{"compound": "PbPoS3", "space_group": "R3c, #161", "method": "r²SCAN with spin-orbit coupling", "spin splitting at the top of the valence band with the r2SCAN meta-GGA [meV]": 272, "linear-in-k spin-splitting parameter of the valence band edge from r²SCAN [eV Å]": 3.06, "Rashba contribution to the spin texture at the valence band edge (r2SCAN) [%]": 100, "fraction of the valence-band-edge spin texture along a single axis (r2SCAN) [%]": 50, "overall single-axis fraction of the VBM spin texture (r2SCAN) [%]": 50}
{"compound": "ordered Cd0.5Zn0.5I2", "space_group": "I4_1cd, #110", "method": "r²SCAN with spin-orbit coupling", "spin splitting at the top of the valence band with the r2SCAN meta-GGA [meV]": 0.000, "linear-in-k spin-splitting parameter of the valence band edge from r²SCAN [eV Å]": 0.01, "Rashba contribution to the spin texture at the valence band edge (r2SCAN) [%]": 0.00, "CBM spin splitting (r2SCAN) [meV]": 0.000, "linear spin-splitting coefficient at the conduction band minimum (r2SCAN) [eV Å]": 0.06}
{"compound": "Cs2SrCdBiAs", "space_group": "Pmc2_1, #26", "method": "r²SCAN with spin-orbit coupling", "spin splitting at the top of the valence band with the r2SCAN meta-GGA [meV]": 121, "linear-in-k spin-splitting parameter of the valence band edge from r²SCAN [eV Å]": 2.60, "Rashba contribution to the spin texture at the valence band edge (r2SCAN) [%]": 51, "fraction of the valence-band-edge spin texture along a single axis (r2SCAN) [%]": 100, "overall single-axis fraction of the VBM spin texture (r2SCAN) [%]": 100}
{"compound": "Na8Pd4TeS7", "space_group": "Cm, #8", "method": "r²SCAN with spin-orbit coupling", "spin splitting at the top of the valence band with the r2SCAN meta-GGA [meV]": 230, "linear-in-k spin-splitting parameter of the valence band edge from r²SCAN [eV Å]": 1.56, "Rashba contribution to the spin texture at the valence band edge (r2SCAN) [%]": 50, "fraction of the valence-band-edge spin texture along a single axis (r2SCAN) [%]": 100, "overall single-axis fraction of the VBM spin texture (r2SCAN) [%]": 100}
{"compound": "Sr3W2O3N4", "space_group": "Fmm2, #42", "method": "r²SCAN with spin-orbit coupling", "spin splitting at the top of the valence band with the r2SCAN meta-GGA [meV]": 0.000, "linear-in-k spin-splitting parameter of the valence band edge from r²SCAN [eV Å]": 0.00, "Rashba contribution to the spin texture at the valence band edge (r2SCAN) [%]": 0.00, "CBM spin splitting (r2SCAN) [meV]": 313, "valence-band-edge valley splitting calculated with r²SCAN [meV]": 0.000}